At the r2SCAN meta-GGA level, SrPdAuSn$_{2}$ (space group P4/nmm) shows a CIE L* of 85, an a* (CIELAB colour) of -3, a CIELAB yellow-blue coordinate b* of 11 and a CIELAB chroma C* of 12.

According to r2SCAN+rVV10, RbBaAg$_{2}$Te$_{4}$ (space group I4mm) has a density of states at the Fermi level with spin-orbit coupling of 0.18 per eV per atom.

According to r2SCAN meta-GGA, Sr3Au4Ge4 (space group Immm) has a reflectivity (450 nm) of 41 %, a reflectivity (550 nm) of 49 %, a reflectivity (633 nm) of 47 % and a reflectivity (650 nm) of 48 %.

At the r2SCAN+U level, A-site-ordered perovskite CaCu$_{3}$Fe$_{4}$O$_{12}$ (space group Im-3) shows a volume of 9.9 Å³ per atom.

At the r2SCAN meta-GGA level, La$_{5}$Al$_{4}$ (space group C2/m) shows a nearest-neighbour spacing d(Al–Al) of 2.61 Å, a nearest-neighbour La–Al distance of 3.17 Å and a nearest-neighbour spacing d(La–La) of 3.24 Å.

According to r2SCAN meta-GGA, Ni$_{3}$Zn$_{2}$Sb (space group P-3m1) has a number of 5p electrons per antimony atom in filled states of 3.9 and a mean energy of the filled antimony 5p states measured from the Fermi level of -5.13 eV.

At the r2SCAN meta-GGA level, RbAu(SO$_{4}$)$_{2}$ (space group P-1) shows a splitting of the top two valence bands of 0.21 eV.

According to r2SCAN meta-GGA, Rb2BaCdF6 (space group P21/c) has a Bader volume averaged over Rb sites of 26.7 Å3, a Bader volume averaged over Ba sites of 24.9 Å3, a Bader volume averaged over Cd sites of 14.5 Å3 and a Bader volume averaged over F sites of 17.7 Å3.